Ru_2 supported on hydroxylated α-Al2O3 (0001) with 15.3 bridging OH/nm², before reaction with the surface | rev-vdW-DF2 (remark: the same calculation in r2SCAN+rVV10 missed its lab check) | energy of the heaped or upright form less the flat-lying form -0.38 eV
Al [Fm-3m], uniaxial tension along [100] superimposed on a constant hydrostatic tensile stress of 2 GPa, other stress components relaxed, stress and strain relative to the hydrostatic state | r²SCAN | true stress in tension at 1% strain 0.89 GPa | true stress in tension at 2.5% strain 2.18 GPa | true stress in tension at 5% strain 4.16 GPa | true stress in tension at 7.5% strain 5.94 GPa | true stress in tension at 10% strain 7.54 GPa | true stress in tension at 12.5% strain 8.89 GPa